{"formula": "non-crystalline Ga-Zn oxide of metal composition Ga:Zn = 2:1", "case": "Ga atom (bonded to 5 O; 2.54 Å from the defect) at interstitial H (charge -1; as a hydroxyl; nearest metals Zn at 2.2 Å, Zn at 2.5 Å, Ga at 2.5 Å, Ga at 2.7 Å and Ga at 2.7 Å)", "xc": "HSE06 on r2SCAN geometries", "remark": "such values missed their lab check; a learned potential made the glass; the structure isn't a minimum in HSE06; metals trap two of the electrons; includes a lasting rearrangement of the glass", "NQCC C_Q for Ga-71 [MHz]": 14.1}
{"formula": "non-crystalline Ga-Zn oxide of metal composition Ga:Zn = 5:1", "case": "Ga atom (bonded to 4 O; 3.71 Å from the defect) at an O vacancy (charge 0; the missing O was bonded to 3 Ga and 1 Zn; nearest metals Ga at 1.6 Å, Ga at 1.8 Å, Ga at 2.1 Å, Zn at 2.7 Å and Ga at 3.5 Å)", "xc": "DFT (r2SCAN)", "remark": "such values missed their lab check; a learned potential made the glass", "NQCC C_Q for Ga-71 [MHz]": -31.8, "EFG asymmetry parameter η": 0.51}